{"formula": "Co", "sg": "Fm-3m", "case": "Co migration by the vacancy mechanism, path: a nearest-neighbour hop", "xc": "RPBE", "remark": "this method missed its lab check", "activation volume for migration (positive when the barrier increases with pressure) [Å³]": 1.6, "dE_m/dε for in-plane biaxial strain, (111) plane (ε > 0 in tension, min. over orientations) [meV/%]": -37, "maximum ∂E_m/∂ε_biax over orientations, (111) plane, tensile strain positive [meV/%]": -18, "lower limit over orientations of the slope of hopping barrier versus tensile strain, uniaxial loading along [100] [meV/%]": -70, "maximum strain derivative of the migration barrier over orientations, uniaxial stress along [100] (tensile strain positive) [meV/%]": 28}